First-principles data

[ωB97X-D3(BJ)] gaseous HfCl2(NMe2)2, name: dichlorobis(dimethylamido)hafnium: center–ligand internuclear distance R(Hf–Cl) = 2.379 Å, center–ligand internuclear distance R(Hf–N) = 1.997 Å, angle subtended at Hf by two Cl atoms = 113 °, smallest Cl–Hf–N bond angle = 108 °, maximum Cl-Hf-N angle = 110 °, angle subtended at Hf by two N atoms = 106 °
[HSE06 on r2SCAN geometries] amorphous InGaZnO₄ quenched at 3 K/ps, O atom (bonded to 1 In, 1 Ga and 1 Zn; 2.63 Å from the defect) at an O vacancy holding one H (charge +1; as H on metal; the missing O was bonded to 1 In, 1 Ga and 2 Zn; nearest metals Ga at 1.9 Å, Zn at 2.1 Å, Zn at 2.5 Å, In at 2.6 Å and Ga at 3.5 Å) (remark: such values missed their lab check; a learned potential made the glass): NQCC C_Q for ¹⁷O = 6.34 MHz
[DFT-r2SCAN] amorphous InGaZnO_x (In/Ga/Zn molar ratio 1/3/6), Zn atom (bonded to 3 O; to 4 O without the defect; 2.37 Å from the defect) at an O vacancy (charge +2; the missing O was bonded to 1 Ga and 3 Zn; nearest metals Ga at 2.1 Å, Zn at 2.4 Å, Zn at 2.4 Å, Zn at 2.6 Å and Zn at 2.9 Å) (remark: such values missed their lab check; a learned potential made the glass; includes a lasting rearrangement of the glass): ⁶⁷Zn quadrupole coupling constant (C_Q) = 56.3 MHz, asymmetry parameter of the nuclear quadrupole interaction = 0.11
[DFT-HSE06] m-hafnia, N-N pair (Nᵢ–Nᵢ), charge +1, spin 1/2, about C1 symmetry, nucleus: Hf with 7 O at 2.05 to 2.36 Å and 1 N at 2.31 Å, 3.35 Å from the atom with the most spin (remark: this charge is never the stable one; the isotropic part lacks core polarization): ¹⁷⁷Hf isotropic hyperfine parameter a_iso = 11.9 MHz, ¹⁷⁷Hf anisotropic hyperfine parameter b (A∥ = a + 2b) = 1.23 MHz
[scalar-relativistic CCSD(T)] isolated neutral Cu–Pd atom pair, pair energy minus the sum of the isolated-atom energies, lowest state found (remark: not checked against measurements): pair potential V(r) at r = 1.6 Å = 6.811 eV, pair potential V(r) at r = 2 Å = -0.526 eV, pair potential V(r) at r = 2.2 Å = -1.123 eV
[DFT-r2SCAN] gallium(III) oxide [C2/m], β-gallia structure, lattice parameters b < c < a, monoclinic angle 104°, compressed in the [100] direction with transverse and shear stresses relaxed: relative volume change at 0.8% compressive strain = -0.3 %, relative volume change at 2% compressive strain = -0.8 %, relative volume change at 4% compressive strain = -1.6 %, relative volume change at 6% compressive strain = -2.5 %, relative volume change at 8% compressive strain = -3.5 %, relative volume change at 8.8% compressive strain = -4.0 %
[PBEsol ΔSCF on r2SCAN+rVV10 geometries] amorphous Si3N4 with 4.3 NH2 and 4.3 NH per nm², O atom (in C6MoO6; bonded to C; 5.1 Å above the adsorbate-free surface's top heavy atom) of reacted Mo(CO)6 (turned into C6H2MoNO6 (with NH2 from the slab, on Si)), coverage 0.86 per nm² (remark: its lab check passed, but had no case like this; one small patch, and a learned potential made the glass; the surface is metastable, as it has a lower form; other products may be lower): O 1s BE (vs. E_vac of the adsorbate-free surface, one-point calibration to experiment) = 536.79 eV
[HISS] C dangling bond with three Si neighbors and an added F atom near the 4H-SiC(0001)/Al₂O₃ interface, 1.1 Å from the Al₂O₃/4H-SiC(000-1) C-face interface (interface 2), on the 4H-SiC side (remark: one site in one model; the site was built around H, so may be tight; a lower structure may be missing; the passivant also bonds to other atoms; not checked against measurements): binding energy of F relative to a free F atom (positive if bound), charge state 0 before and after binding = 3.41 eV, E_bind relative to an isolated F atom (Fermi energy at the 4H-SiC VBM, positive for exothermic binding) = 3.41 eV, F removal energy referenced to the free atom at E_F = (E_c + E_v)/2 of 4H-SiC (positive if bound) = 3.28 eV, E_bind(F) (isolated-atom reference, exothermic positive, E_F = E_CBM of 4H-SiC) = 1.44 eV
[ωB97M-V/SMD//B3LYP-D4] first transition state in the aqueous cleavage of the Ga-O bond of Ga(OH)2(H2O)-OGa(OH)2(H2O) (a cluster model of Ga2O3) by NH2OH (by its O), 3 further explicit waters, etchant at 1 mol/L, a path on which the metal first binds the new group; at this point: Ga-O forms and H transfer: Ga-O Wiberg bond order (bond to the leaving group) = 0.65, IAO charge on the central Ga atom = 1.29 e, IAO atomic charge on the departing O atom = -1.01 e, Wiberg bond order (WBO) of the forming gallium–oxygen bond = 0.22
[non-spin-polarized r2SCAN+rVV10//rev-vdW-DF2 in VASP] the reaction CuI* + Al* → AlI* + Cu* on Cu(111) (remark: the same calculation in rev-vdW-DF2 missed its lab check; these minima needn't be the lowest): forward barrier height from the neighboring reactant-side minimum to the saddle point = 0.434 eV, reverse barrier from the local minimum just after the transition state = 0.043 eV
[LAK on r2SCAN geometries] In-Ga-O in the amorphous phase (In:Ga at. ratio 3:1), O atom (bonded to 4 In at 2.18 to 2.32 Å), non-defective cell, melt-quench realization 2 (remark: such values missed their lab check; a learned potential made the glass): NQCC C_Q for ¹⁷O = 3.14 MHz
[DFT-r2SCAN] ditantalum nitride [P-31m], interstitial F (Fᵢ), F₂ partial pressure of 1 bar, provided no compound precipitates (remark: not checked against measurements): log10 of the fluorine solubility (atoms per host atom) at 800 °C = -3.0
[LC-ωPBE-D3(BJ)/SMD//B3LYP-D4] the aqueous cleavage of the Al-O bond of Al(OH)2(H2O)-OAl(OH)2(H2O) (a cluster model of Al2O3) by HCl, 3 further explicit waters, etchant at 1 mol/L, its parts already together, a path on which the metal first binds the new group (remark: this method missed its lab check; includes the metal's uptake of water; the metal may hold too few waters; forms with a further bridge, which can be much lower, were left out): Gibbs free energy of the reactant complex relative to the separated reactants at 25 °C = -52.5 kJ mol⁻¹, free energy of the Al–Cl bond-forming transition state TS1 relative to the isolated reactants at 25 °C = -7.7 kJ mol⁻¹, ΔG of the intermediate vs. separated reactants (bond intact, new ligand other than H2O on the metal, 25 °C) = -35.3 kJ mol⁻¹, G_rel(TS2) at 25 °C (Al–O bond rupture, isolated reactants = 0) = 5.3 kJ mol⁻¹, G(product complex) − G(separated reactants) at 25 °C = -17.8 kJ mol⁻¹
[PBE0-D3(BJ)//ωB97X-D3(BJ)] F⁺ + CH₂C + 2e⁻ channel in electron ionization of gaseous CH₂=CF, parent molecule: 1-fluorovinyl radical (remark: not checked against measurements): reaction threshold energy from thermochemistry at 0 K = 21.59 eV
[r2SCAN-D4//ωB97X-D3(BJ)] the gas-phase dissociative electron attachment e⁻ + ReCl2 → ReCl + Cl⁻ (remark: not checked against measurements; a ground state's spin is unsure): reaction threshold energy from thermochemistry at 0 K = 1.20 eV
[DFT-PBEsol] PPt₅Tl [P4/mmm], relaxed using the r2SCAN functional: ballistic-limit conductance per cross-sectional area, current crossing the (001) plane = 0.310 ×10¹⁵ S/m², ballistic-limit conductance per cross-sectional area, current crossing the (100) plane = 0.238 ×10¹⁵ S/m², ballistic-limit conductance per cross-sectional area, current crossing the (110) plane = 0.258 ×10¹⁵ S/m², ballistic-limit conductance per cross-sectional area, current crossing the (101) plane = 0.287 ×10¹⁵ S/m², ballistic-limit conductance per cross-sectional area, current crossing the (111) plane = 0.283 ×10¹⁵ S/m²